{"formula": "trigonal Hf4MoTa5Si6", "sg": "P3", "xc": "LDA", "remark": "doubtful: it includes the strain energy of another functional's geometry", "ΔE_f [eV atom⁻¹]": -0.63}
{"formula": "trigonal MgZn5O6", "sg": "P3m1", "xc": "PBE", "a-axis length [Å]": 3.291, "lattice parameter c [Å]": 15.83, "crystallographic density D_x [g/cc]": 5.003, "mean nearest-neighbour distance [Å]": 2.000, "shortest O–neighbor distance in the first coordination shell [Å]": 1.985, "maximum first-shell bond length around oxygen [Å]": 2.015}
{"formula": "trigonal ordered HgS0.5Se0.5", "sg": "P3m1", "case": "-3.6% equibiaxial strain in (0001)", "xc": "PBEsol", "remark": "without LO-TO splitting", "maximum zone-center phonon frequency (no LO-TO splitting) [cm-1]": 265}
{"formula": "monoclinic ordered In0.25Al0.75N", "sg": "Cm", "xc": "mBJ", "calculated minimum vertical band gap [eV]": 3.205}
{"formula": "cubic ordered Al0.75In0.25P", "sg": "P-43m", "case": "-0.5% uniaxial strain parallel to [001]", "xc": "PET-OMAD-S (machine-learned potential)", "strain-induced change in total energy [meV atom⁻¹]": 0.099, "uniaxial stress σ (positive in tension) [GPa]": -0.311}
{"formula": "rock-salt SnAs", "sg": "Fm-3m", "xc": "LDA (VWN)", "mean magnitude of the group velocity on the Fermi surface [10⁵ m/s]": 14.30}
{"formula": "cubic Ge5C3", "sg": "P-43m", "xc": "PET-OMat-S (machine-learned potential)", "K_0 [GPa]": 125}
{"formula": "monoclinic TaHfSi2", "sg": "P2_1/m", "xc": "PET-MAD-S 1.6 (machine-learned potential)", "mean atomic volume [Å³/atom]": 15.9}
{"formula": "MgZnFe2F10", "sg": "C2", "xc": "optB88-vdW", "remark": "not the ground state", "largest single-site spin moment (m_max) [μ_B]": 4.144}
{"formula": "cubic W6Co4Ni2C", "sg": "Fd-3m", "xc": "PBE", "largest single-site spin moment (m_max) [μ_B]": 0.000}
{"formula": "CdRuP2", "sg": "R3m", "xc": "PBEsol", "mean atomic volume [Å³/atom]": 20.3}
{"formula": "orthorhombic TaTiMo2", "sg": "Cmm2", "xc": "MACE-MPA-0 (machine-learned potential)", "ΔE_f [eV atom⁻¹]": -0.06}
{"formula": "Cs3YI3Br3", "sg": "R3m", "case": "at 1 GPa", "xc": "HSE06@PBE", "calculated minimum vertical band gap [eV]": 4.784}
{"formula": "cubic Na6SbAsO8", "sg": "P23", "xc": "MACE-MPA-0 (machine-learned potential)", "K_0 [GPa]": 46}
{"formula": "SiSn", "sg": "I-4m2", "case": "at 6 GPa", "xc": "PET-OMAD-S (machine-learned potential)", "mean atomic volume [Å³/atom]": 19.7}
{"formula": "monoclinic ordered Hf0.5Ti0.5O2", "sg": "P2_1", "xc": "PET-MAD-S 1.6+D3(BJ) (machine-learned potential)", "mean atomic volume [Å³/atom]": 10.5}